Calculated properties

amorphous Si0.63Al0.37O1.23N0.39 by r2SCAN+rVV10 (remark: a learned potential made the glass) => electronic dielectric constant 2.75, static dielectric constant ε0 6.24
amorphous Fe58Nb16Si16B10 by r²SCAN (remark: a learned potential made the glass) => harmonic heat capacity at 500 K 0.449 J/(g K), harmonic heat capacity at 600 K 0.456 J/(g K)
amorphous HfSiO4, Mn on Si's site, mean over sites, Fermi level at the valence band's top, against δ-Mn and Si by r²SCAN (remark: the same calculation in HSE06 failed its lab check; a learned potential made the glass) => formation energy of the defect with charge +1 3.61 eV, formation energy of the defect with charge 0 4.45 eV, formation energy of the defect with charge -1 6.23 eV, formation energy of the defect with charge -2 9.22 eV
amorphous ZnO-In2O3-SnO2 (22.7 mol% In2O3 and 9.8 mol% SnO2, balance ZnO) by r2SCAN+rVV10 (remark: a learned potential made the glass) => electronic dielectric constant 4.44, static dielectric constant ε0 14.5
amorphous B30C35N19Si16 (mass density 2.620 g cm⁻³) by r2SCAN+rVV10 (remark: a learned potential made the glass; this method failed its lab check; its conductivities tend to be low) => 100 K thermal conductivity by the Allen-Feldman (AF) method 0.461 W/m·K, 150 K thermal conductivity by the Allen-Feldman (AF) method 0.790 W/m·K, 200 K thermal conductivity by the Allen-Feldman (AF) method 1.07 W/m·K, 250 K thermal conductivity by the Allen-Feldman (AF) method 1.29 W/m·K, 400 K thermal conductivity by the Allen-Feldman (AF) method 1.68 W/m·K, 500 K thermal conductivity by the Allen-Feldman (AF) method 1.82 W/m·K
amorphous SnO2-Ga2O3-SiO2 (molar ratio 62.9:14.3:22.9) by r2SCAN+rVV10 (remark: a learned potential made the glass) => electronic dielectric constant 3.70, static dielectric constant ε0 11.9
amorphous C78H16Si6 at 2.163 g/cm³ by r2SCAN+rVV10 (remark: a learned potential made the glass) => pressure 1.0 GPa
amorphous HfO2-Al2O3 (molar ratio 84.4:15.6) by r2SCAN+rVV10 (remark: a learned potential made the glass) => harmonic heat capacity at 500 K 0.376 J/(g K), harmonic heat capacity at 600 K 0.390 J/(g K)
amorphous P15Te50S35 by r2SCAN+rVV10 (remark: a learned potential made the glass; this method failed its lab check; its conductivities tend to be low) => 100 K thermal conductivity by the Allen-Feldman (AF) method 0.122 W/m·K, 150 K thermal conductivity by the Allen-Feldman (AF) method 0.129 W/m·K, 200 K thermal conductivity by the Allen-Feldman (AF) method 0.131 W/m·K, 250 K thermal conductivity by the Allen-Feldman (AF) method 0.133 W/m·K, 400 K thermal conductivity by the Allen-Feldman (AF) method 0.134 W/m·K, 500 K thermal conductivity by the Allen-Feldman (AF) method 0.135 W/m·K
amorphous Al0.62Hf0.38O1.4N0.19 by r2SCAN with HSE06's shift (remark: a learned potential made the glass) => calculated E_Tauc 4.677 eV, refractive index at a wavelength of 633 nm 1.947
amorphous SiO2-MgO (molar ratio 64:36) by r²SCAN (remark: a learned potential made the glass) => static dielectric constant ε0 5.931
amorphous Ti61Pb39 oxide by r2SCAN+rVV10 (remark: a learned potential made the glass) => electronic dielectric constant 5.20, static dielectric constant ε0 31.7
amorphous SiO2-La2O3 (molar ratio 97.4:2.6) by r2SCAN+rVV10 (remark: a learned potential made the glass; the cells have voids) => volumetric mass density 2.38 g cm⁻³
amorphous Si0.41N0.21H0.38 (mass density 2.170 g cm⁻³) by r2SCAN+rVV10 (remark: a learned potential made the glass) => harmonic heat capacity at 100 K 0.270 J/(g K), harmonic heat capacity at 150 K 0.445 J/(g K), harmonic heat capacity at 200 K 0.605 J/(g K), harmonic heat capacity at 250 K 0.746 J/(g K), harmonic heat capacity at 300 K 0.867 J/(g K), harmonic heat capacity at 400 K 1.05 J/(g K)
amorphous Ta2O5-TiO2-Al2O3 (molar ratio 38.8:45:16.3) by r2SCAN+rVV10 (remark: a learned potential made the glass; this method failed its lab check; its conductivities tend to be low) => 100 K thermal conductivity by the Allen-Feldman (AF) method 0.363 W/m·K, 150 K thermal conductivity by the Allen-Feldman (AF) method 0.511 W/m·K, 200 K thermal conductivity by the Allen-Feldman (AF) method 0.623 W/m·K, 250 K thermal conductivity by the Allen-Feldman (AF) method 0.707 W/m·K, 400 K thermal conductivity by the Allen-Feldman (AF) method 0.852 W/m·K, 500 K thermal conductivity by the Allen-Feldman (AF) method 0.901 W/m·K
amorphous HfO2-Ta2O5 (molar ratio 94.2:5.8) by r2SCAN+rVV10 (remark: a learned potential made the glass) => electronic dielectric constant 4.45, static dielectric constant ε0 20.1